Calculated properties

Q: What does r²SCAN with semicore states give for an O atom (bonded to 2 In and 1 Ga at 1.91 to 2.10 Å) in InGaZnO4 in the amorphous phase (quenched sample no. 1, free of defects) (remark: such values missed their lab check; a learned potential made the glass)?
A: The quadrupole coupling C_Q of ¹⁷O is 4.96 MHz.